{"compound": "LaIr3Si2", "space_group": "Imma", "method": "DFT-r2SCAN", "interband ε2 (0.5 eV)": 37, "interband ε2 (0.75 eV)": 25, "interband ε2 (1 eV)": 20, "interband ε2 (1.25 eV)": 24, "interband ε2 (1.5 eV)": 22, "interband ε2 (2 eV)": 18}
{"compound": "Al3CuIr2ZrHf2", "space_group": "Amm2", "method": "DFT-r2SCAN", "interband ε2 (0.5 eV)": 13, "interband ε2 (0.75 eV)": 25, "interband ε2 (1 eV)": 41, "interband ε2 (1.25 eV)": 39, "interband ε2 (1.5 eV)": 37, "interband ε2 (2 eV)": 23}
{"compound": "Al3Ag2Ca2", "space_group": "C2/m", "method": "DFT-r2SCAN", "interband ε2 (0.5 eV)": 81, "interband ε2 (0.75 eV)": 53, "interband ε2 (1 eV)": 31, "interband ε2 (1.25 eV)": 23, "interband ε2 (1.5 eV)": 20, "interband ε2 (2 eV)": 17}
{"compound": "CoSi4", "space_group": "I4/mmm", "method": "DFT-r2SCAN", "interband ε2 (3 eV)": 19, "interband ε2 (5 eV)": 15}
{"compound": "Rh2FeMg", "space_group": "P4/mmm", "method": "DFT-r2SCAN", "interband ε2 (3 eV)": 18, "interband ε2 (5 eV)": 5.7}
{"compound": "Sc6GeS5", "space_group": "C2/m", "method": "DFT-r2SCAN", "interband ε2 (3 eV)": 6.6, "interband ε2 (5 eV)": 5.4}
{"compound": "SnIn4Ca", "space_group": "Cmcm", "method": "DFT-r2SCAN", "interband ε2 (0.5 eV)": 158, "interband ε2 (0.75 eV)": 116, "interband ε2 (1 eV)": 79, "interband ε2 (1.25 eV)": 53, "interband ε2 (1.5 eV)": 33, "interband ε2 (2 eV)": 17}
{"compound": "Hg3Fr2Po2", "space_group": "C2/m", "method": "r2SCAN+rVV10", "interband ε2 (0.5 eV)": 2.9, "interband ε2 (0.75 eV)": 3.3, "interband ε2 (1 eV)": 4.3, "interband ε2 (1.25 eV)": 6.2, "interband ε2 (1.5 eV)": 7.0, "interband ε2 (2 eV)": 8.1}
{"compound": "Zn3AgLa2Ge4", "space_group": "P-4m2", "method": "DFT-r2SCAN", "interband ε2 (0.5 eV)": 28, "interband ε2 (0.75 eV)": 31, "interband ε2 (1 eV)": 29, "interband ε2 (1.25 eV)": 32, "interband ε2 (1.5 eV)": 28, "interband ε2 (2 eV)": 25}
{"compound": "Bi2YBa3O9", "space_group": "P-3m1", "method": "DFT-r2SCAN", "interband ε2 (0.5 eV)": 0.00, "interband ε2 (0.75 eV)": 0.00, "interband ε2 (1 eV)": 0.00, "interband ε2 (1.25 eV)": 0.02, "interband ε2 (1.5 eV)": 0.86, "interband ε2 (2 eV)": 1.3}
{"compound": "La2GaBi", "space_group": "Cmcm", "method": "r2SCAN+rVV10", "interband ε2 (3 eV)": 11, "interband ε2 (5 eV)": 9.6}
{"compound": "Ga2Zn15Ca2", "space_group": "R-3m", "method": "DFT-r2SCAN", "interband ε2 (3 eV)": 15, "interband ε2 (5 eV)": 3.6}
{"compound": "Rh5HfGe", "space_group": "P4/mmm", "method": "DFT-r2SCAN", "interband ε2 (0.5 eV)": 76, "interband ε2 (0.75 eV)": 54, "interband ε2 (1 eV)": 45, "interband ε2 (1.25 eV)": 34, "interband ε2 (1.5 eV)": 25, "interband ε2 (2 eV)": 17}
{"compound": "In3Ni4Y2", "space_group": "Cmce", "method": "DFT-r2SCAN", "interband ε2 (3 eV)": 12, "interband ε2 (5 eV)": 7.5}
{"compound": "AlAgYCa", "space_group": "F-43m", "method": "DFT-r2SCAN", "interband ε2 (3 eV)": 11, "interband ε2 (5 eV)": 5.0}
{"compound": "AlGaMn4C2", "space_group": "P-6m2", "method": "DFT-r2SCAN", "interband ε2 (0.5 eV)": 37, "interband ε2 (0.75 eV)": 28, "interband ε2 (1 eV)": 28, "interband ε2 (1.25 eV)": 30, "interband ε2 (1.5 eV)": 25, "interband ε2 (2 eV)": 25}
{"compound": "NiMo4V5", "space_group": "P4/mmm", "method": "DFT-r2SCAN", "interband ε2 (3 eV)": 24, "interband ε2 (5 eV)": 15}
{"compound": "SnCu2Se2S", "space_group": "Cmc2_1", "method": "DFT-r2SCAN", "interband ε2 (0.5 eV)": 5.2, "interband ε2 (0.75 eV)": 6.1, "interband ε2 (1 eV)": 8.7, "interband ε2 (1.25 eV)": 5.0, "interband ε2 (1.5 eV)": 7.2, "interband ε2 (2 eV)": 8.9}
{"compound": "RhNi2Ti", "space_group": "P4/mmm", "method": "DFT-r2SCAN", "interband ε2 (3 eV)": 25, "interband ε2 (5 eV)": 7.6}
{"compound": "La4GeBiTe2", "space_group": "P2/m", "method": "r2SCAN+rVV10", "interband ε2 (0.5 eV)": 1.1, "interband ε2 (0.75 eV)": 0.34, "interband ε2 (1 eV)": 1.3, "interband ε2 (1.25 eV)": 5.5, "interband ε2 (1.5 eV)": 8.3, "interband ε2 (2 eV)": 7.1}
{"compound": "Pd5Sr2Sb2", "space_group": "P4/mmm", "method": "DFT-r2SCAN", "interband ε2 (0.5 eV)": 19, "interband ε2 (0.75 eV)": 19, "interband ε2 (1 eV)": 25, "interband ε2 (1.25 eV)": 13, "interband ε2 (1.5 eV)": 7.3, "interband ε2 (2 eV)": 10}
{"compound": "CuPdSr2As4", "space_group": "Amm2", "method": "DFT-r2SCAN", "interband ε2 (3 eV)": 7.1, "interband ε2 (5 eV)": 8.1}
{"compound": "AuCo4Zr", "space_group": "F-43m", "method": "DFT-r2SCAN", "interband ε2 (0.5 eV)": 75, "interband ε2 (0.75 eV)": 63, "interband ε2 (1 eV)": 54, "interband ε2 (1.25 eV)": 35, "interband ε2 (1.5 eV)": 31, "interband ε2 (2 eV)": 22}
{"compound": "lead palladium oxide", "space_group": "Imma", "method": "DFT-r2SCAN", "interband ε2 (3 eV)": 9.2, "interband ε2 (5 eV)": 11}
{"compound": "ZnPtMg", "space_group": "Amm2", "method": "DFT-r2SCAN", "interband ε2 (0.5 eV)": 78, "interband ε2 (0.75 eV)": 43, "interband ε2 (1 eV)": 28, "interband ε2 (1.25 eV)": 32, "interband ε2 (1.5 eV)": 25, "interband ε2 (2 eV)": 15}
{"compound": "TiFeCoGe", "space_group": "F-43m", "method": "DFT-r2SCAN", "interband ε2 (3 eV)": 27, "interband ε2 (5 eV)": 11}
{"compound": "BeRu2Ta", "space_group": "Fm-3m", "method": "DFT-r2SCAN", "interband ε2 (3 eV)": 18, "interband ε2 (5 eV)": 12}
{"compound": "NbSrO3", "space_group": "Cmcm", "method": "DFT-r2SCAN", "interband ε2 (0.5 eV)": 0.14, "interband ε2 (0.75 eV)": 0.69, "interband ε2 (1 eV)": 1.7, "interband ε2 (1.25 eV)": 1.3, "interband ε2 (1.5 eV)": 0.47, "interband ε2 (2 eV)": 0.61}
{"compound": "AlAuMgCa", "space_group": "C2/m", "method": "DFT-r2SCAN", "interband ε2 (0.5 eV)": 74, "interband ε2 (0.75 eV)": 49, "interband ε2 (1 eV)": 32, "interband ε2 (1.25 eV)": 25, "interband ε2 (1.5 eV)": 23, "interband ε2 (2 eV)": 16}
{"compound": "Pt2MnTi", "space_group": "P4/mmm", "method": "DFT-r2SCAN", "interband ε2 (3 eV)": 18, "interband ε2 (5 eV)": 8.9}
{"compound": "LuNiAl4", "space_group": "Cmcm", "method": "DFT-r2SCAN", "interband ε2 (0.5 eV)": 58, "interband ε2 (0.75 eV)": 39, "interband ε2 (1 eV)": 34, "interband ε2 (1.25 eV)": 33, "interband ε2 (1.5 eV)": 35, "interband ε2 (2 eV)": 26}
{"compound": "AlPdTm", "space_group": "Pnma", "method": "DFT-r2SCAN", "interband ε2 (0.5 eV)": 48, "interband ε2 (0.75 eV)": 37, "interband ε2 (1 eV)": 36, "interband ε2 (1.25 eV)": 36, "interband ε2 (1.5 eV)": 29, "interband ε2 (2 eV)": 18}